Crystal, Case, Theory, Remark, Result
Cl/Si(001)-(2×1), "band of the Ge-Cl stretch of Cl bonded to Ge (one mode per cell) at the reacting site before the step SiCl2(g) + Cl* → SiCl3* (at a surface Ge atom next to Ge), 2.4 nm² surface cell", r2SCAN+rVV10, "not checked against measurements; this method's intensities are noisy on Si and Ge, and weak ones by twofold or more", per-cell infrared absorption intensity for light polarized normal to the surface 8.8 km/mol
low-density non-crystalline InGaZnO₄ (mass density 4.75 g/cm³), "O atom (bonded to 2 Ga; to 3 Ga without the defect; 3.15 Å from the defect) at an O vacancy (charge +2; the missing O was bonded to 1 Ga and 2 Zn; nearest metals Ga at 2.5 Å, Zn at 2.8 Å, Zn at 2.9 Å, In at 3.0 Å and Ga at 3.7 Å)", LAK on r2SCAN geometries, such values missed their lab check; a learned potential made the glass, ¹⁷O QCC (C_Q) -6.44 MHz
aqueous [GaF3(OH)(H2O)2]⁻, "octahedral, singlet", B3LYP-D4/C-PCM with 12 explicit outer waters, -, d_avg(Ga–F) 1.917 Å; mean Ga–O(hydroxido) bond length 1.925 Å; average Ga–O distance to the coordinated water molecules 2.076 Å; number of hydrogen bonds accepted from the solute by outer-shell water molecules 5; no. of H-bonds accepted from outer H₂O 6
alpha-Al₂O₃, "nitrogen atom occupying an oxygen lattice site adjacent to a nitrogen atom occupying an oxygen lattice site (N_O–N_O), charge +2, C1 symmetry, local vibrational mode: the only one, mainly a stretch of N-N", r2SCAN, -, E_kin(atom)/E_kin(mode) for the other of the two N atoms in the defect 0.50; fraction of the mode's kinetic energy on one of the two N atoms of the defect 0.50; angle between the c axis and the displacement of the other of the two N atoms in the defect 36 degrees
a-SiO₂ slab with 4.1 surface OH per nm², "reaction O-H* + Si2Cl6 → O-Si(SiCl3)Cl2* + HCl at a full inhibitor layer of (dimethylamino)trimethylsilane (bound by SiMe3(NMe2) + H* → SiC3H9* + C2H7N; 2.8 per nm²), less one molecule per cell,, 1.45 nm² slab cell, gas phase at 10 Pa", transition-state theory on r2SCAN+rVV10, not checked against measurements; one patch of a glass that a learned potential made; the slab has a lower form; with estimated vibrations, "Ea(from adsorbed state, 400 °C) in the Arrhenius rate law 1.17 eV; base-10 logarithm of the Arrhenius A factor for reaction from the adsorbed precursor state in s⁻¹ at 400 °C 11.7; log10 of the forward rate constant from the adsorbed state (s⁻¹) at 400 °C 2.9; log10(k_−1/s⁻¹) for the reverse step at 400 °C 4.7; lg of the reactive collision probability at the surface at 400 °C -10.8"
reaction RuCp2* → Ru(Cp)* + (Cp)* on Ru(0001) precovered with 10.1 O per nm², supercell area of 1.59 nm², optB88-vdW//rev-vdW-DF2, the same calculation in rev-vdW-DF2 missed its lab check on clean surfaces' barriers; DFT didn't follow the whole path; it binds differently on the clean surface; the clean surface's value is doubtful, "coverage-induced shift of the transition-state energy from its clean-surface value, both relative to the gas phase 0.64 eV"
"slab model of the monoclinic HfO₂ (010) surface (P21/c, free-standing, 6 cation layers)", "26 Å² surface cell, 2 NH₃ added to each of the top and bottom faces", r2SCAN on r2SCAN+rVV10 geometries, not checked against measurements; sensitive to the arrangement of H, absolute value of the vacuum-level discontinuity across the film 0.01 eV
gaseous NbCl⁺, cation of: niobium monochloride, ωB97M-V//ωB97X-D3(BJ), -, ground-state spin multiplicity (2S + 1) 4
Mg adatom on free-standing 1L 1H-TaS₂ with one V_Ta point defect, at the relaxed adatom position, rev-vdW-DF2, -, Bader charge on the Mg atom 1.64 e; local magnetic moment on the Mg atom from Hirshfeld partitioning 0.00 Bohr magnetons; total magnetic moment 0 Bohr magnetons; r_min(Mg–S) 2.59 Å; r_min(Mg–Ta) 3.30 Å
bare Mo(110), "MoCl5 adsorbed on a full inhibitor layer of pyrrole (bound by pyrrole → C4H4N* + ½ H2; 4.6 per nm²), 1.54 nm² cell", optB88-vdW//r2SCAN+rVV10, "not checked against measurements; the adsorbed precursor is ionized, so this holds only at about one per cell", "adsorption energy for molecular (undissociated) adsorption, negative if favourable -2.09 eV"
NH₂ adsorbed on the W(110) surface, -, rev-vdW-DF2, this method missed its lab check, ΔE_form (ref. NH₃(g) and H₂(g)) -1.36 eV
amorphous Si₃N₄ with 4.3×10¹⁴ cm⁻² NH₂ and 4.3×10¹⁴ cm⁻² NH, "reaction N-H* + MoCl5 → N-MoCl4* + HCl at a full inhibitor layer of 1,2,4-triazole (bound by triazole + NH2* → C2H2N3* + NH3; 3.4 per nm²), less one molecule per cell,, 1.16 nm² slab cell, gas phase at 10 Pa", transition-state theory on HSE06-D3(BJ)//r2SCAN+rVV10, not checked against measurements; an unconfirmed saddle; its edge-sharing tetrahedra may be unusually reactive; one patch of a glass that a learned potential made; the slab has a lower form; with estimated vibrations, "common logarithm of the net per-site reaction rate in s⁻¹ at 250 °C, competition from other reactions ignored -0.7; common logarithm of the net per-site reaction rate in s⁻¹ at 400 °C, competition from other reactions ignored 0.8; common logarithm of the net per-site reaction rate in s⁻¹ at 550 °C, competition from other reactions ignored 0.5"